Computed values

ordered In₀.₅Al₀.₅P [P4̄m2], antimony at the phosphorus position (Sb(P)) by hybrid DFT (HSE06) -> nearest-neighbor Sb-Al distance (charge state +1) 2.62 angstrom, antimony displacement from the lattice site in the +1 charge state 0.07 angstrom, nearest-neighbor Sb-Al distance (charge state 0) 2.60 angstrom, antimony displacement from the lattice site in the 0 charge state 0.00 angstrom